Calculated properties

La₂SeCl₂ [R3̄m] / r2SCAN+rVV10 / mean atoms-in-molecules (AIM) charge on La 1.62 e / mean atoms-in-molecules (AIM) charge on Se -1.64 e / mean atoms-in-molecules (AIM) charge on Cl -0.80 e
GaAlSb₂ [R3m] / r2SCAN+rVV10 / zz component of the Ga electric-field-gradient tensor in its principal axis system 0.00 ×10²¹ V/m² / zz component of the Al electric-field-gradient tensor in its principal axis system 0.034 ×10²¹ V/m² / asymmetry parameter η of the Al EFG tensor 0.00 / absolute value of eQV_zz/h at the aluminum nucleus 0.120 MHz / maximum aluminum nuclear quadrupole resonance (NQR) frequency 0.036 MHz
CoWO₃F₂ [Cmcm] / r2SCAN+U / electron effective mass along [100] 0.99 m0 / electron effective mass along the c axis 4.2 m0 / electron effective mass me* along the b direction 6.9 m0
AgPd₂Te₄ [P2/m] / r2SCAN+rVV10 / bandwidth of hyperbolic dispersion 0.00 eV / mean ε2 over 800–2500 nm (interband only, no Drude term) 42
Y₂Ir₃Si₄ [Cmce] / r²SCAN / density of states at the Fermi level 0.39 per eV per atom
MgRh₃ [I4/mmm] / r²SCAN / mean atoms-in-molecules (AIM) charge on Mg 1.61 e / mean atoms-in-molecules (AIM) charge on Rh -0.54 e
Cs2Mn(SO4)F3 [P21/c] / r2SCAN+U shifted to the HSE06 gap / refractive index at 589 nm for light polarized at 32° to a 1.55 / refractive index nb at 589 nm 1.60 / principal refractive index at 589 nm (axis inclined 35° to c) 1.61
NiRhF₆ [Fm3̄m] / HSE06 / calculated bandgap energy 1.98 eV
LaRhAu [Pmma] / r²SCAN / average volume per atom 23.6 Å³ per atom
Ba2GdCl7 [P21/c] / r2SCAN+rVV10 / mean atoms-in-molecules (AIM) basin volume for Ba 25.7 Å3 / mean atoms-in-molecules (AIM) basin volume for Gd 16.2 Å3 / mean atoms-in-molecules (AIM) basin volume for Cl 29.9 Å3
BaMn(PO₄)₂ [P3̄] / r2SCAN+U / absolute difference between majority- and minority-spin VBM energies 0.07 eV / opposite-spin conduction band edge above the CBM 0.72 eV
La6C2O3N [C2/m] / r²SCAN / Im ε_inter at ħω = 3 eV 2.9 / Im ε_inter at ħω = 5 eV 3.8